According to ωB97M-V//PBE0-D3(BJ), the gas-phase reaction AgEt → AgH + C2H4 (remark: not checked against measurements) has an activation enthalpy at 298 K (one step) of 210.8 kJ/mol, a Gibbs energy of activation at 298 K and 1 bar (one step) of 213 kJ/mol, a Gibbs energy of activation at 500 K and 1 bar (one step) of 214 kJ/mol and a Gibbs energy of activation at 700 K and 1 bar (one step) of 215 kJ/mol.

At the ωB97M-V//ωB97X-D3(BJ) level, the gas-phase reaction Zr(N(CH3)2)4 + SiH3NHSiH3 → Zr(N(SiH3)2)(N(CH3)2)3 + HN(CH3)2 (second reactant: a molecular model of an imide bridge; surface modeled: silicon nitride) (remark: not checked against measurements) shows an activation enthalpy at 298 K (from separated reactants, singlet path) of -11.8 kJ/mol.